formula; system; functional; remark; electronic energy of the singlet relative to the triplet [eV]
gaseous MoF4Cl⁻; triplet, anion of: chlorotetrafluoromolybdenum; B2GP-PLYP-D3(BJ)//ωB97X-D3(BJ); the singlet is spin-contaminated, so the true gap is probably about twice this; 0.42